DFT results

formula	case	functional	result
gaseous YCl3(AsH3)	name: (arsine)trichloroyttrium	ωB97X-D3(BJ)	Y–Cl distance (center to ligand) 2.451 angstrom; d(Y–As) 2.898 angstrom; smallest ∠(As–Y–Cl) 91 deg; widest As–Y–Cl angle 93 deg; angle between two Y–Cl bonds 120 deg
gaseous YCl2(OiPr)⁺	doublet, cation of: dichloro(isopropoxo)yttrium	ωB97X-D3(BJ)	Y–Cl distance (center to ligand) 2.378 angstrom; d(Y–O) 2.213 angstrom; angle between two Y–Cl bonds 117 deg; smallest ∠(Cl–Y–O) 99 deg; widest Cl–Y–O angle 105 deg
gaseous YCl2(OiPr)	name: dichloro(isopropoxo)yttrium	ωB97X-D3(BJ)	Y–Cl distance (center to ligand) 2.465 angstrom; d(Y–O) 1.979 angstrom; angle between two Y–Cl bonds 123 deg; smallest ∠(Cl–Y–O) 118 deg; widest Cl–Y–O angle 119 deg
gaseous YCl3(CO)	name: carbonyltrichloroyttrium	ωB97X-D3(BJ)	Y–Cl distance (center to ligand) 2.444 angstrom; d(Y–C) 2.623 angstrom; smallest ∠(C–Y–Cl) 91 deg; widest C–Y–Cl angle 92 deg; angle between two Y–Cl bonds 120 deg
gaseous YCl3(NMe3)	-	PBE0-D3(BJ)	Y-Cl bond length (central atom to ligand) 2.466 angstrom; Y-N bond length (central atom to ligand) 2.402 angstrom; IAO atomic charge at the Y centre 1.20 e; net Bader charge on the Y center 2.13 e
gaseous YCl2(NiPr2)	-	PBE0-D3(BJ)	Y-Cl bond length (central atom to ligand) 2.479 angstrom; Y-N bond length (central atom to ligand) 2.109 angstrom; IAO atomic charge at the Y centre 1.26 e; net Bader charge on the Y center 2.12 e
intermediate in the gas-phase ligand-exchange reaction YCl₃ + AlH₃ → YHCl₂ + AlH₂Cl	singlet, with both the reactant and the product bonds	ωB97X-D3(BJ)	r(Y–Cl) of the scissile bond 2.58 angstrom; Mayer bond order (MBO) of the Y–Cl bond cleaved during the reaction 0.59; r(Al–H) of the scissile bond 1.69 angstrom; Mayer bond order (MBO) of the Al–H bond cleaved during the reaction 0.51; Y-H bond distance (bond that forms during the reaction) 2.12 angstrom; Y–H Mayer BO (bond made in the reaction) 0.43
gaseous YCl2(OtBu)	-	PBE0-D3(BJ)	Y-Cl bond length (central atom to ligand) 2.467 angstrom; Y-O bond length (central atom to ligand) 1.965 angstrom; IAO atomic charge at the Y centre 1.34 e; net Bader charge on the Y center 2.18 e
gaseous YCl3	-	PBE0-D3(BJ)	Y-Cl bond length (central atom to ligand) 2.431 angstrom; IAO atomic charge at the Y centre 1.31 e; net Bader charge on the Y center 2.16 e
intermediate in the gas-phase ligand-exchange reaction YCl₃ + Al(CH₃)₃ → Y(CH₃)Cl₂ + Al(CH₃)₂Cl	singlet, with both the reactant and the product bonds	ωB97X-D3(BJ)	r(Y–Cl) of the scissile bond 2.56 angstrom; Mayer bond order (MBO) of the Y–Cl bond cleaved during the reaction 0.65; r(Al–C) of the scissile bond 2.09 angstrom; Mayer bond order (MBO) of the Al–C bond cleaved during the reaction 0.68; Y-C bond distance (bond that forms during the reaction) 2.42 angstrom; Y–C Mayer BO (bond made in the reaction) 0.52